Computed values

Compound, Space group, Functional, Result
Br6Na2U, P-3m1, r2SCAN+U shifted to the HSE06 gap, refractive index at 589 nm (E ⊥ c) 1.84; nc(589 nm) 1.83
F5NiPdTl, Imma, r2SCAN+U shifted to the HSE06 gap, index of refraction for a-polarized light (589 nm) 1.77; b-axis refractive index at 589 nm 1.83; nc(589 nm) 1.82
AmLa3Li2O12Sb2, P1, r2SCAN shifted to the HSE06 gap, n at 589 nm along the indicatrix axis 11° from the crystallographic c axis 1.92; index of refraction at 10° to the b-axis for a wavelength of 589 nm 1.93; refractive index for 589 nm light polarised at an angle of 12° to the a-axis 1.94
BaLaO2Cl, P4mm, r2SCAN+rVV10 shifted to the HSE06 gap, refractive index at 589 nm (E ⊥ c) 1.84; nc(589 nm) 1.79